Computed values

Tl$_{2}$ZrO$_{3}$ in Pnma was studied in r2SCAN meta-GGA, where its shear modulus equals 23 GPa and its Young's modulus E equals 56 GPa.

Within r2SCAN+rVV10, Zr$_{3}$Ti$_{2}$CuBi$_{3}$ in P6$_{3}$/mcm is found to have a shear modulus of 69 GPa and a Young's modulus E of 171 GPa.

Within r2SCAN meta-GGA, TiNb$_{2}$C$_{2}$ in R$\bar{3}$m is found to have a shear modulus of 141 GPa and a Young's modulus E of 352 GPa.

Within r2SCAN meta-GGA, ZrGe$_{2}$ in Cmcm is found to have a shear modulus of 80 GPa and a Young's modulus E of 194 GPa.

orthorhombic CaHfO$_{3}$ was studied in r2SCAN meta-GGA, where its shear modulus equals 101 GPa and its Young's modulus E equals 253 GPa.

La$_{3}$MgN in Pm$\bar{3}$m was studied in r2SCAN meta-GGA, where its shear modulus equals 35 GPa and its Young's modulus E equals 88 GPa.

smithsonite (ZnCO3) in R-3c was studied in r2SCAN+rVV10, where its shear modulus equals 61 GPa and its Young's modulus E equals 160 GPa.

Li2ThPt2 in I4/mmm was studied in r2SCAN meta-GGA, where its shear modulus equals 26 GPa and its Young's modulus E equals 71 GPa.